Simulation summary

Formula	Symmetry	Case	Functional	Remark	Result
C$_{14}$H$_{14}$N$_4$S$_4$	#2	-	rVV10	-	enthalpy of formation -0.02 eV/atom
Ti$_3$Ga	#139	+2% biaxial strain parallel to (001)	WC	-	calculated energy gap 0.00 eV
Sr$_2$ZrPbO$_6$	#14	-	DFT (r2SCAN)	-	electron effective mass m* 0.47 m0
FeCo$_2$Ni$_9$	#123	at p = 4 GPa	PBEsol+DMFT	-	maximum dynamically screened moment of a d shell in the paramagnetic state 2.494 μB; largest unscreened (instantaneous) d-shell local moment 2.727 μB
CaZnSSe	#186	-	DFT (r2SCAN)	-	reciprocal of the direction-averaged inverse hole effective mass 0.499 m0
Cs$_2$CuCl$_3$Br	#107	-	DFT-PBEsol	-	electronic DOS in a window of about ±0.2 eV centered on the Fermi energy 0.479 states/eV per atom; VRH shear modulus G 6.88 GPa; isotropic Young's modulus in the Voigt–Reuss–Hill (VRH) scheme 18.32 GPa; elastic tensor component C$_{11}$ 29.15 GPa; elastic tensor component C$_{12}$ 16.58 GPa; elastic tensor component C$_{13}$ 10.45 GPa
Mg$_4$PdCu$_2$	#166	-	DFT (r2SCAN)	-	enthalpy of formation -0.22 eV/atom
Al$_8$PAs$_3$Sb$_4$	#5	-1.5% [010] uniaxial strain	DFT-PBEsol	-	reciprocal of the direction-averaged inverse hole effective mass 0.224 m0
CaFeSb$_2$O$_6$	#146	-	PET-OMat-S (machine-learned potential)	-	incompressibility 70 GPa
CrRu$_2$	#12	+2.4% biaxial strain parallel to (001)	rev-vdW-DF2	-	electronic DOS in a window of about ±0.2 eV centered on the Fermi energy 1.093 states/eV per atom
Ta2Nb2CN	P3m1	-	DFT (r2SCAN)	-	V/N 13.8 Å³/atom
Ti$_3$Si$_5$C$_8$	#156	-	MACE-MPA-0 (machine-learned potential)	-	V/N 11.5 Å³/atom
Cd$_2$Mg$_6$S$_5$Te$_3$	#156	-	B3LYP	-	calculated direct gap E$_g$,dir 1.744 eV
Mg3MoN4	Pmn21	+0.75% biaxial strain in the (010) plane	SevenNet-0 (machine-learned potential)	-	V/N 13.2 Å³/atom
CoAg$_7$	#225	-	rVV10	not the ground state	enthalpy of formation 0.17 eV/atom
Sn$_2$PtS$_3$Se$_3$	#156	-1.6% biaxial strain parallel to (0001)	HSE06+D3	-	V/N 22.9 Å³/atom